Simulation summary

r2SCAN+rVV10//rev-vdW-DF2 gives CH3CHC adsorbed on Rh(100) (remark: the same calculation in rev-vdW-DF2 missed its lab check) an E_form using CH4 gas and H2 gas as references of 1.98 eV. optB86b-vdW on r2SCAN geometries predicts that a neutral Rh vacancy in RhAl (space group Pm-3m) (rich limits set by the pure elements or spontaneous vacancies, ignoring other compounds) (remark: not checked against measurements) has a formation energy in the Rh-rich limit of 1.73 eV and a formation energy in the Al-rich limit of 0.00 eV. HSE06 hybrid DFT gives In_Al point defect close to the interface of amorphous Al2O3 on amorphous InGaZn4O7 (0.3 Å into the amorphous Al2O3 from interface 2, at a site bonded to 4 O, Fermi level at the VBM of amorphous InGaZn4O7, against tetragonal In and fcc Al) (remark: one site in one model; a hybrid's energy for a metal is a doubtful reference; not checked against measurements) a formation energy (q = 0) of 4.60 eV. rev-vdW-DF2 gives SiH2Cl* on Mo3Si(110) (Si-terminated) with 5.9 I per nm² pre-adsorbed (surface cell area 1.35 nm²) (remark: this method missed its lab check on clean surfaces) a formation energy (gas-phase references: SiH4, HCl, H2) of -0.38 eV and a coverage-induced change in adsorption energy from the clean surface (positive if weaker) of 1.60 eV.